DFT results

r2SCAN with HSE06 band edges run on tin(IV) sulfide in Fd-3m, O_S finished: transition level ε(2+/+) measured from the VBM = 0.18 eV, transition level ε(2+/+) measured down from the CBM = 1.90 eV, transition level ε(+/0) measured from the VBM = 0.23 eV, donor ionization energy (+/0) = 1.84 eV